Ti3Co3GeSi2 (P-62m)
functional: SCAN
total magnetic moment per atom: 0.1 μB per atom

trigonal InScTe3 (P3m1)
functional: DFT-LDA
remark: doubtful: the gap is so narrow that the bands may be inverted
CBM effective mass: 0.43 m0

monoclinic ordered NiGe0.25Si0.75 (Pm)
functional: GFN1-xTB (tight binding)
remark: doubtful: it relaxed to a cell whose proportions differ from the given one's by over 8%; without LO-TO splitting
highest Γ-point phonon frequency: 296 cm⁻¹

tetragonal Cu2KSe2 (I4/mmm)
functional: GGA-PBEsol
density of states N(E) averaged over approximately EF ± 0.2 eV: 0.510 states/eV per atom
Drude ħω_p (rms average over x, y and z): 2.724 eV
Drude plasma frequency for light polarized in the basal plane: 3.210 eV
free-carrier plasma energy in the c direction: 1.285 eV
(ρλ)_avg over directions: 24.12 10⁻¹⁶ Ω m²
basal-plane resistivity scaling figure of merit (ρ0λ): 17.55 10⁻¹⁶ Ω m²

Mg4CdO5 (I4/m), on the lattice of Mg4ZnO5
functional: PBE+D3(BJ)
calculated bandgap energy: 2.6 eV

monoclinic ordered TiTa0.5Nb0.5O4 (C2/m)
functional: GGA-PBE
density of states N(E) averaged over approximately EF ± 0.4 eV: 0.478 states/eV per atom
spin polarisation in the vicinity of the Fermi level: 41.47 %

InGaPSb (P3m1), +3% shear strain between [1-100] and [11-20]
functional: PBE+SOC
density of states N(E) averaged over approximately EF ± 0.2 eV: 0.140 states/eV per atom

triclinic Li3ScAs2Mo2O14 (P-1), fixed Li3AlAs2Mo2O14 cell
functional: GGA-PBE
remark: doubtful
mh* (harmonic average over directions): 3.791 m0

W3MoS6Se2 (P3m1)
functional: DFT-LDA
mh* (harmonic average over directions): 0.720 m0

siderite (FeCO3) (R-3c), fixed MgCO3 cell
functional: GGA-PBEsol
calculated bandgap energy: 0.0 eV

cubic ZrPbO3 (Pm-3m), Pmmm initial structure
functional: DFT-LDA
remark: doubtful: it includes the strain energy of another functional's geometry
formation energy from the elements: -2.8 eV per atom

LuAl3O6 (R3)
functional: GGA-PBE
bulk modulus K: 188 GPa